At the DFT (r2SCAN) level, CuBe (space group Pm-3m) (in shear on (110) along [001], other stresses relaxed) (remark: past the first instability in r2SCAN) shows a deformation energy (14% strain in shear) of 73.7 meV/atom, a deformation energy (17.5% strain in shear) of 108.9 meV/atom, a deformation energy (21% strain in shear) of 147.7 meV/atom, a deformation energy (24.5% strain in shear) of 187.4 meV/atom and a deformation energy (28% strain in shear) of 226.3 meV/atom.

According to DFT (r2SCAN), Pt on Mo's site in Mo3Si (space group Pm-3n) (rich limits set by the pure elements or spontaneous vacancies, ignoring other compounds) (remark: not checked against measurements) has a defect formation energy of dissolved Pt, Mo-rich chemical potentials, bulk Pt reference of 1.29 eV and a defect formation energy of dissolved Pt, Si-rich chemical potentials, bulk Pt reference of 0.84 eV.

According to DFT (r2SCAN), an O atom (bonded to 2 In and 2 Ga at 1.85 to 2.23 Å) in amorphous In-Ga oxide (In:Ga = 2:1) (defect-free, quenched sample 8) (remark: such values missed their lab check; a learned potential made the glass) has an electric quadrupole coupling constant C_Q of the O-17 nucleus of 2.85 MHz and an EFG asymmetry parameter η of 0.41.

According to DFT (r2SCAN), an O atom (bonded to 1 Ga and 2 Zn; 2.96 Å from the defect) at interstitial H (charge -1; as a hydroxyl; nearest metals Zn at 2.6 Å, Zn at 2.6 Å, Zn at 2.6 Å, Ga at 2.6 Å and Zn at 2.8 Å) in amorphous In-Ga-Zn-O (In:Ga:Zn = 1:3:6) (remark: such values missed their lab check; a learned potential made the glass; it may ionize in a larger cell; metals trap two of the electrons, and in HSE06 such forms are almost never as stable as charge +1; includes a lasting rearrangement of the glass) has an electric quadrupole coupling constant C_Q of the O-17 nucleus of 4.67 MHz and an EFG asymmetry parameter η of 0.50.

According to harmonic transition-state theory on RPBE//rev-vdW-DF2, Br transfer from adsorbed TiBr4 to the surface, leaving adsorbed TiBr3, on Si-terminated C54-TiSi2(111) already bearing 8.8 CH3 per square nanometer (supercell area of 1.36 nm²) (remark: the surface itself rearranges; the layer rearranges into a higher form than its reference, and a lower one may exist; may include a further rebuilding of the surface; may be too fast, as any rise to the separated fragments isn't counted) has a log10 of the reactive sticking coefficient at 300 °C, neglecting site blocking by the layer of -27.0.

At the rev-vdW-DF2 level, Mn_5 cluster on the hydroxylated (-111) surface of monoclinic HfO2 with 2.3 nm⁻² terminal OH and 2.3 nm⁻² bridging OH (prior to any reaction with the substrate) (remark: the same calculation in r2SCAN+rVV10 missed its lab check; rests on an intact structure that is metastable against reacting with the surface) shows an E(heaped or upright) − E(flat-lying) of -1.11 eV.

According to binary-encounter-Bethe (BEB) theory on G0W0 levels//ωB97X-D3(BJ), gaseous In(MeCp) (name: (methylcyclopentadienyl)indium) (remark: not checked against measurements) has an electron energy at the ionization cross section maximum of 70 eV.

According to DFT (r2SCAN), a Ge dangling bond (backed by two Si and one Ge) near the interface of SiO2 on relaxed Si0.75Ge0.25(001) (1.4 Å into the Si0.75Ge0.25 from interface 1, total charge 0, reaction: Ge• + H2O → Ge-OH + H) (remark: one path at one site in one model; the released atom ends up bonded, not free; more than one step, with one saddle converged; not checked against measurements) has an activation energy of the forward reaction of 1.64 eV.

At the r²SCAN+rVV10 level, an individual tungsten adatom on a two-monolayer pseudomorphic palladium film on Cu(100) (remark: a lower site may have been missed; the adatom is metastable, as it's lower once it enters or rearranges the surface; the adatom is partly embedded, or the surface buckles under it; probably depends on the cell's size; the added element's arrangement is assumed) shows a ΔE for adatom–surface atom exchange of -2.552 eV.

At the HSE06 on r²SCAN geometries level, an O atom (bonded to 1 Ga and 2 Zn; 2.76 Å from the defect) at an O vacancy (charge +2; the missing O was bonded to 2 In and 1 Zn; nearest metals In at 1.7 Å, In at 2.4 Å, Zn at 2.8 Å, Ga at 3.1 Å and Zn at 3.5 Å) in amorphous In-Ga-Zn-O (In:Ga:Zn = 2:1:2) (remark: such values missed their lab check; a learned potential made the glass) shows an electric quadrupole coupling constant C_Q of the O-17 nucleus of 4.54 MHz.

According to r²SCAN ΔSCF on r²SCAN+rVV10 geometries, a C atom (bonded to 2 O and C) of intact adsorbed acetic acid on Pt(111) (clean surface) (at a coverage of 0.94/nm²) has a C 1s BE (vs. E_F, one-point calibration to experiment) of 287.77 eV.

According to ωB97X-D3(BJ), the TS of the oxidative addition RhCl(PF3)(g) + HBr(g) → RhHBrCl(PF3)(g) (via the spin-triplet route) has a d(Br–H) of the breaking bond of 1.73 Å, a bond order (Mayer) of the Br–H bond undergoing cleavage of 0.43, a bond-forming Rh···Br distance of 2.51 Å, a Mayer bond order of the incipient Rh···Br bond of 0.67, a bond-forming Rh···H distance of 1.67 Å and a Mayer bond order of the incipient Rh···H bond of 0.47.

At the harmonic transition-state theory on optB88-vdW//rev-vdW-DF2 level, the reaction Zr(CH3)Cp2Cl* + H* → ZrCp2Cl* + CH4* on Al-terminated D023-ZrAl3(110) (remark: the same calculation in rev-vdW-DF2 missed its lab check on barriers) shows a log10 of the reverse reaction rate per site in s⁻¹ at unit coverages and 300 °C of -2.3.

According to r²SCAN+rVV10 + harmonic transition-state theory on rescaled r²SCAN geometries and vibrations, F migration by the interstitial mechanism in Re (space group P63/mmc) (in the fastest direction, along [001]) (remark: not checked against measurements; most of the impurity would be trapped at vacancies, so a measured diffusivity would be lower; reaching this path from the most stable site may cost more) has a log₁₀ D (D in m²/s) at 100 °C of -19.3, a log₁₀ D (D in m²/s) at 400 °C of -13.7, a log₁₀ D (D in m²/s) at 800 °C of -11.1, an apparent activation energy of the diffusion coefficient at 400 °C of 0.93 eV and a log10 D_0 (D_0 in m²/s, T = 400 °C) of -6.7.

At the B3LYP-D4/C-PCM level, the wet-etch step in which aqueous NH2O⁻ breaks the Ge-Si bond of the SiGe cluster model GeH(SiH3)(OH)-SiH3 (3 extra explicit H2O, [etchant] = 1 M, direct route, no adduct) (remark: this method missed its lab check; ωB97M-V's barriers for Ge and SiGe are far above those from measured etch rates) shows a free-energy increase ΔG at 25 °C between the two states identified by ωB97M-V as setting the barrier of 90.0 kJ mol⁻¹.

According to hybrid DFT (HSE06), a vanadium dopant on a Sn site in cassiterite (SnO2) (spin magnetic moments of 0 and 1 μB in charge states +1 and 0, respectively) has a (0/+) charge transition level above the VBM of 1.11 eV and a donor ionization energy (0/+) of 1.75 eV.

At the rev-vdW-DF2 level, the band of the bend of OH bonded to Si (3 modes per cell) at the reacting site before the step O-H* + SiMe3(NMe2) → O-SiMe3* + HNMe2 on α-quartz SiO2(0001) (9.7 geminal silanols nm⁻²) (1.4 nm² surface cell) (remark: not checked against measurements) shows a per-cell infrared absorption intensity for light polarized normal to the surface of 13 km/mol.

At the rev-vdW-DF2 level, SiH3 adsorbed on Cl-precovered (9.1 nm⁻²) Si-terminated NbSi2(10-12) (supercell area of 1.53 nm²) (remark: the surface itself rearranges; the layer rearranges into a lower form than its reference; an adsorbed state may be short-lived; the layer has a lower arrangement that the search missed; the search may have missed a lower arrangement of the layer; may include a further rebuilding of the surface) shows a net charge of the adsorbed species by Bader analysis of 0.17 e, a Δφ on adsorption of -0.07 eV and a highest harmonic wavenumber of the adsorbate of 2249 cm-1.

At the level of a collision-limit estimate on r²SCAN-D4//PBE0-D3(BJ), the gas-phase reaction YCp2(SiH3) → YCp2 + SiH3 (remark: not checked against measurements) shows a log10 of the upper limit to the high-pressure-limit rate constant (s⁻¹) at 400 °C of -2.2.

At the DFT (r2SCAN) level, the 12 Ga atoms in amorphous Ga-Zn oxide (Ga:Zn = 1:5) (defect-free, quenched sample 3) (remark: such values missed their lab check; a learned potential made the glass) shows an all-site mean magnitude of C_Q (eQV_zz/h) for ⁷¹Ga of 14.3 MHz and an average absolute ⁷¹Ga NQCC (C_Q) across the 11 sites bonded to 4 O atoms of 14.8 MHz.

At the PBEsol on HSE06 geometries level, a Cr dopant on a B site (Cr_B) in BN (space group No. 216) (charge -2, spin 5/2, about Td symmetry, nucleus: N with 4 B at 1.53 to 1.58 Å, 4.0 Å from the atom with the most spin, mean of 12 alike) shows an a_iso(¹⁴N) of 2.56 MHz, a dipolar hyperfine coupling T of ¹⁴N (A∥ = A_iso + 2T) of 0.15 MHz, a ¹⁴N NQCC of -0.54 MHz and a spin density integrated over the atom's Voronoi cell of 0.012 electrons.

At the binary-encounter-Bethe (BEB) theory on G0W0 levels//ωB97X-D3(BJ) level, gaseous InMe(O2CH) (name: (formato)(methyl)indium) (remark: not checked against measurements) shows a total electron ionization cross section at 50 eV of 11.7 Å², a total electron ionization cross section at 70 eV of 12.7 Å², a total electron ionization cross section at 100 eV of 12.7 Å², a total electron ionization cross section at 200 eV of 10.6 Å², a total electron ionization cross section at 500 eV of 6.58 Å² and a total electron ionization cross section at 1000 eV of 4.09 Å².

According to RPBE on r²SCAN geometries, a Ta dopant on a W site (Ta_W) in WC (space group No. 187) (Δμ_i ≤ 0 and vacancy E_f ≥ 0 as the only bounds on the rich limits, no limits from other compounds) (remark: not checked against measurements) has a defect formation energy of dissolved Ta, W-rich chemical potentials, bulk Ta reference of -0.14 eV and a defect formation energy of dissolved Ta, C-rich chemical potentials, bulk Ta reference of -0.54 eV.

At the RPBE//rev-vdW-DF2 level, the reaction Ir(MeCp)(cod)* + O* → Ir(MeCp)* + cyclo[CH(O)CH2CH2CHCHCH2CH2CH]* on Ir(111) precovered with 5.0 O per nm² (1.61 nm² cell, cod: 1,5-cyclooctadiene) (remark: DFT didn't follow the whole path) shows an activation energy E_a (reference: reactants adsorbed separately) of 2.24 eV.